Computed values

Calculations on an ordered monolayer of the carboxylic acid C11H5F17O2 (R-COOH → RCOO* + H*, R = 1H,1H,2H,2H-perfluorodecyl, H* on a surface anion) on clean rutile GeO2 (110) surface (2.8 molecules per nm², 1 per cell) with optB88-vdW on rev-vdW-DF2 geometries (remark: not checked against measurements; sensitive to the slab's thickness) yield a ΔE_rxn per molecule (vs uncoated surface + gas, negative if favourable) of -3.35 eV.
Calculations on an ordered monolayer of the amine C4H11N (R-NH2 → RNH2*, R = butyl) on bare hexagonal La2O3(0001) (4.99 molecules per nm², 2 per cell) with rev-vdW-DF2 (remark: not checked against measurements) yield a ΔE_rxn per molecule (vs uncoated surface + gas, negative if favourable) of -0.78 eV and a monolayer formation energy per unit area from the uncoated surface and the gas (negative if favourable) of -3.9 eV/nm².
Calculations on an ordered monolayer of the thiol C6H5F9S (R-SH → RS* + H*, R = 1H,1H,2H,2H-perfluorohexyl, H* on a surface anion) on bare wurtzite ZnO(10-10) (2.39 molecules per nm², 2 per cell) with optB88-vdW on rev-vdW-DF2 geometries (remark: not checked against measurements) yield a ΔE_rxn per molecule (vs uncoated surface + gas, negative if favourable) of -2.70 eV.
Calculations on an ordered monolayer of C6H6O (R-OH → RO* + H*, R = phenyl, H* on a surface anion) on bare MgO(100) (3.79 molecules per nm², 2 per cell) with BEEF-vdW on rev-vdW-DF2 geometries (remark: not checked against measurements; protons moved, so the layer isn't quite the equation's product) yield a ΔE_rxn per molecule (vs uncoated surface + gas, negative if favourable) of -0.81 eV.
Calculations on an ordered monolayer of the phosphonic acid C6H6F9O3P (R-PO(OH)2 → RPO3H* + H*, R = 1H,1H,2H,2H-perfluorohexyl, H* on a surface anion) on bare (101)-oriented anatase TiO2 substrate (3.45 molecules per nm², 2 per cell) with rev-vdW-DF2 (remark: not checked against measurements) yield a ΔE_rxn per molecule (vs uncoated surface + gas, negative if favourable) of -2.58 eV and a monolayer formation energy per unit area from the uncoated surface and the gas (negative if favourable) of -8.9 eV/nm².
Calculations on an ordered monolayer of the amine C6H7N (R-NH2 → RNH2*, R = phenyl) on clean Pd(111) single-crystal surface (3.81 molecules per nm², 2 per cell) with r²SCAN+rVV10 on rev-vdW-DF2 geometries (remark: not checked against measurements; r2SCAN+rVV10's magnetism here may be an artefact) yield a ΔE_rxn per molecule (vs uncoated surface + gas, negative if favourable) of -1.36 eV and a Φ_bare of 5.34 eV.
With optB88-vdW on rev-vdW-DF2 geometries, we obtain for an ordered monolayer of the alcohol C4H10O (R-OH → RO* + H*, R = butyl, H* on a surface anion) on bare (1-102) surface of α-Al2O3 (2.74 molecules per nm², 2 per cell) (remark: not checked against measurements; protons moved, so the layer isn't quite the equation's product) a ΔE_rxn per molecule (vs uncoated surface + gas, negative if favourable) of -2.30 eV.
With r²SCAN+rVV10 on rev-vdW-DF2 geometries, we obtain for an ordered monolayer of the alkyne C8H6 (R-C≡CH → RCC* + ½ H2, R = phenyl) on clean Al(111) single-crystal surface (4.15 molecules per nm², 2 per cell) (remark: not checked against measurements; a thicker slab binds a little more weakly) a ΔE_rxn per molecule (vs uncoated surface + gas, negative if favourable) of -1.02 eV.
Calculations on an ordered monolayer of the sulfonic acid C18H38O3S (R-SO3H → RSO3* + H*, R = octadecyl, H* on a surface anion) on clean AlN(10-10) surface (4.32 molecules per nm², 2 per cell) with r²SCAN+rVV10 on rev-vdW-DF2 geometries (remark: not checked against measurements) yield a ΔE_rxn per molecule (vs uncoated surface + gas, negative if favourable) of -6.09 eV.
Calculations on an ordered monolayer of the thiol C11H22S (R-SH → RS* + ½ H2, R = undec-10-enyl) on clean Ag(111) single-crystal surface (4.63 molecules per nm², 1 per cell) with r²SCAN+rVV10 on rev-vdW-DF2 geometries (remark: not checked against measurements; without the metal adatoms that real thiolates bind) yield a ΔE_rxn per molecule (vs uncoated surface + gas, negative if favourable) of -1.70 eV.
Calculations on an ordered monolayer of the sulfonic acid C4H10O3S (R-SO3H → RSO3* + H*, R = butyl, H* on a surface anion) on pristine (001) facet of monoclinic-phase ZrO2 (3.73 molecules per nm², 1 per cell) with rev-vdW-DF2 (remark: not checked against measurements; the surface may rebuild to a lower form) yield a ΔE_rxn per molecule (vs uncoated surface + gas, negative if favourable) of -2.94 eV and a monolayer formation energy per unit area from the uncoated surface and the gas (negative if favourable) of -11.0 eV/nm².
With optB88-vdW on rev-vdW-DF2 geometries, we obtain for an ordered monolayer of the phosphonic acid C6H7O3P (R-PO(OH)2 → RPO3H* + ½ H2, R = phenyl) on clean Cu(110) single-crystal surface (4.46 molecules per nm², 2 per cell) (remark: not checked against measurements; a thicker slab binds a little more weakly; a proton has passed between the heads, so the equation gives their average form) a ΔE_rxn per molecule (vs uncoated surface + gas, negative if favourable) of -2.40 eV.
Calculations on an ordered monolayer of the carboxylic acid C12H24O2 (R-COOH → RCOO* + H*, R = undecyl, H* on a surface anion) on clean rutile SnO2 (110) surface (3.11 molecules per nm², 2 per cell) with r²SCAN+rVV10 on rev-vdW-DF2 geometries (remark: not checked against measurements; sensitive to the slab's thickness) yield a ΔE_rxn per molecule (vs uncoated surface + gas, negative if favourable) of -3.42 eV.
With r²SCAN+rVV10 on rev-vdW-DF2 geometries, we obtain for an ordered monolayer of the amine C10H6F17N (R-NH2 → RNH2*, R = 1H,1H,2H,2H-perfluorodecyl) on bare tetragonal SrTiO3(001), SrO-ended (2.2 molecules per nm², 2 per cell) (remark: not checked against measurements) a ΔE_rxn per molecule (vs uncoated surface + gas, negative if favourable) of -1.58 eV.
Calculations on an ordered monolayer of the carboxylic acid C7H6O2 (R-COOH → RCOO* + ½ H2, R = phenyl) on bare β-Mo2N-type tetragonal W2N(001) (3.64 molecules per nm², 2 per cell) with BEEF-vdW on rev-vdW-DF2 geometries (remark: not checked against measurements; the uncoated surface has a lower, rebuilt form; a carboxylate has bent over, and binds through its carbon too; a ring has leant over, and binds through its carbons) yield a ΔE_rxn per molecule (vs uncoated surface + gas, negative if favourable) of -2.57 eV.
Calculations on an ordered monolayer of the thiol C7H8S (R-SH → RS* + ½ H2, R = benzyl) on clean Mo(110) single-crystal surface (4.09 molecules per nm², 2 per cell) with BEEF-vdW on rev-vdW-DF2 geometries (remark: not checked against measurements) yield a ΔE_rxn per molecule (vs uncoated surface + gas, negative if favourable) of -2.45 eV and a Φ_bare of 4.80 eV.
With r²SCAN+rVV10 on rev-vdW-DF2 geometries, we obtain for an ordered monolayer of the thiol C6H6S (R-SH → RS* + ½ H2, R = phenyl) on clean Rh(111) single-crystal surface (4.6 molecules per nm², 2 per cell) (remark: not checked against measurements) a ΔE_rxn per molecule (vs uncoated surface + gas, negative if favourable) of -2.31 eV and a Φ_bare of 5.25 eV.
Calculations on an ordered monolayer of the carboxylic acid C7H6O2 (R-COOH → RCOO* + ½ H2, R = phenyl) on clean Re(0001) single-crystal surface (5.08 molecules per nm², 2 per cell) with BEEF-vdW on rev-vdW-DF2 geometries (remark: not checked against measurements) yield a ΔE_rxn per molecule (vs uncoated surface + gas, negative if favourable) of -1.37 eV and a Φ_bare of 5.24 eV.
Calculations on an ordered monolayer of the alcohol C8H18O (R-OH → RO* + ½ H2, R = octyl) on bare Au(111) (3.92 molecules per nm², 2 per cell) with r²SCAN+rVV10 on rev-vdW-DF2 geometries (remark: not checked against measurements; without the herringbone reconstruction) yield a ΔE_rxn per molecule (vs uncoated surface + gas, negative if favourable) of 0.24 eV and a Φ_bare of 5.30 eV.
Calculations on an ordered monolayer of the alcohol C4H10O (R-OH → RO* + H*, R = butyl, H* on a surface anion) on uncovered β-Ga2O3 (010) surface (1.46 molecules per nm², 1 per cell) with BEEF-vdW on rev-vdW-DF2 geometries (remark: not checked against measurements; the uncoated surface has a lower, rebuilt form; includes a rearrangement of the surface) yield a ΔE_rxn per molecule (vs uncoated surface + gas, negative if favourable) of -2.58 eV.
With BEEF-vdW on rev-vdW-DF2 geometries, we obtain for an ordered monolayer of the thiol C12H10S (R-SH → RS* + ½ H2, R = biphenyl-4-yl) on clean RuAl(110) surface (3.19 molecules per nm², 2 per cell) (remark: not checked against measurements; r2SCAN+rVV10's magnetism here may be an artefact; a ring has leant over, and binds through its carbons) a ΔE_rxn per molecule (vs uncoated surface + gas, negative if favourable) of -2.04 eV.
With rev-vdW-DF2, we obtain for an ordered monolayer of the sulfonic acid C6H6O3S (R-SO3H → RSO3* + ½ H2, R = phenyl) on clean Ni(111) single-crystal surface (4.81 molecules per nm², 2 per cell) (remark: not checked against measurements) a ΔE_rxn per molecule (vs uncoated surface + gas, negative if favourable) of -1.31 eV, a monolayer formation energy per unit area from the uncoated surface and the gas (negative if favourable) of -6.3 eV/nm² and a Φ_bare of 5.36 eV.
With rev-vdW-DF2, we obtain for an ordered monolayer of the thiol C6H6S (R-SH → RS* + ½ H2, R = phenyl) on clean Nb(110) single-crystal surface (3.72 molecules per nm², 2 per cell) (remark: not checked against measurements; a ring has leant over, and binds through its carbons) a ΔE_rxn per molecule (vs uncoated surface + gas, negative if favourable) of -3.36 eV and a monolayer formation energy per unit area from the uncoated surface and the gas (negative if favourable) of -12.5 eV/nm².
With rev-vdW-DF2, we obtain for an ordered monolayer of the carboxylic acid C13H26O2 (R-COOH → RCOO* + ½ H2, R = dodecyl) on bare CoSi2(111), ending in a Si-Co-Si trilayer (5.47 molecules per nm², 2 per cell) (remark: not checked against measurements; includes a rearrangement of the surface) a ΔE_rxn per molecule (vs uncoated surface + gas, negative if favourable) of -1.28 eV and a monolayer formation energy per unit area from the uncoated surface and the gas (negative if favourable) of -7.0 eV/nm².
With r²SCAN+rVV10 on rev-vdW-DF2 geometries, we obtain for an ordered monolayer of the alkyne C20H38 (R-C≡CH → RCC* + ½ H2, R = octadecyl) on clean TiN(100) surface (4.48 molecules per nm², 2 per cell) (remark: not checked against measurements) a ΔE_rxn per molecule (vs uncoated surface + gas, negative if favourable) of -1.96 eV and a Φ_bare of 2.78 eV.
Calculations on an ordered monolayer of the carboxylic acid C19H38O2 (R-COOH → RCOO* + ½ H2, R = octadecyl) on bare Pt(111) (3.75 molecules per nm², 1 per cell) with r²SCAN+rVV10 on rev-vdW-DF2 geometries (remark: not checked against measurements) yield a ΔE_rxn per molecule (vs uncoated surface + gas, negative if favourable) of -1.81 eV and a Φ_bare of 5.84 eV.
With optB88-vdW on rev-vdW-DF2 geometries, we obtain for an ordered monolayer of the amine C10H6F17N (R-NH2 → RNH2*, R = 1H,1H,2H,2H-perfluorodecyl) on adsorbate-free θ-phase TaN(0001) with Ta as the top layer (3.36 molecules per nm², 1 per cell) (remark: not checked against measurements; the uncoated surface has a lower, rebuilt form) a ΔE_rxn per molecule (vs uncoated surface + gas, negative if favourable) of -2.39 eV.
Calculations on an ordered monolayer of the thiol C10H5F17S (R-SH → RS* + ½ H2, R = 1H,1H,2H,2H-perfluorodecyl) on bare TiC(100) (2.68 molecules per nm², 1 per cell) with BEEF-vdW on rev-vdW-DF2 geometries (remark: not checked against measurements) yield a ΔE_rxn per molecule (vs uncoated surface + gas, negative if favourable) of -1.45 eV and a Φ_bare of 4.64 eV.
With rev-vdW-DF2, we obtain for an ordered monolayer of the aminosilane C15H35NOSi (O-H* + R-SiMe2(NMe2) → O-SiMe2R* + HNMe2, R = 11-hydroxyundecyl) on 4H-SiC(0001), with one OH on each top Si atom (3.05 molecules per nm², 1 per cell) (remark: not checked against measurements; on the hexagonally stacked one of this polytype's two terraces) a ΔE_rxn per molecule (vs uncoated surface + gas, negative if favourable) of -0.93 eV and a monolayer formation energy per unit area from the uncoated surface and the gas (negative if favourable) of -2.9 eV/nm².
Calculations on an ordered monolayer of the alcohol C8H18O (R-OH → RO* + ½ H2, R = octyl) on clean Ir(111) single-crystal surface (3.93 molecules per nm², 1 per cell) with optB88-vdW on rev-vdW-DF2 geometries (remark: not checked against measurements; a thicker slab probably binds a little more strongly) yield a ΔE_rxn per molecule (vs uncoated surface + gas, negative if favourable) of -0.93 eV.
With r²SCAN+rVV10 on rev-vdW-DF2 geometries, we obtain for an ordered monolayer of the phosphonic acid C18H39O3P (R-PO(OH)2 → RPO3H* + ½ H2, R = octadecyl) on clean NiAl(110) surface (3.46 molecules per nm², 2 per cell) (remark: not checked against measurements) a ΔE_rxn per molecule (vs uncoated surface + gas, negative if favourable) of -3.67 eV and a Φ_bare of 4.88 eV.
With BEEF-vdW on rev-vdW-DF2 geometries, we obtain for an ordered monolayer of the thiol C6H5F9S (R-SH → RS* + ½ H2, R = 1H,1H,2H,2H-perfluorohexyl) on clean Ru(0001) single-crystal surface (2.27 molecules per nm², 1 per cell) (remark: not checked against measurements) a ΔE_rxn per molecule (vs uncoated surface + gas, negative if favourable) of -2.17 eV and a Φ_bare of 5.23 eV.